Calculated properties

| compound | symmetry | functional | E_f [eV atom⁻¹] |
|---|---|---|---|
| C8TaZr7 | Fm-3m | r2SCAN meta-GGA | -0.98 |
| NNi3Zr3 | Fd-3m | r2SCAN meta-GGA | -0.83 |
| Cu2O7Sr4 | Cmmm | r2SCAN meta-GGA | -2.08 |
| Mg3Ni4Si4 | Immm | r2SCAN meta-GGA | -0.38 |
| As2NiRb2 | Cmcm | r2SCAN meta-GGA | -0.52 |
| InScSe2 | R-3m | r²SCAN+rVV10 | -1.36 |
| BCNiZr | P4/nmm | r2SCAN meta-GGA | -0.70 |
| Ti3Si2 | P4/mbm | r²SCAN+rVV10 | -0.81 |
| K2Pt3SnSe6 | R-3m | r²SCAN+rVV10 | -0.73 |
| AlFeO5Ti | C2/m | r²SCAN+U | -2.80 |
| BeF48Sn7Ti8 | Fm-3m | PBE0 | -3.11 |
| Bi23Ge2O40Sc | P1 | r²SCANh | -1.41 |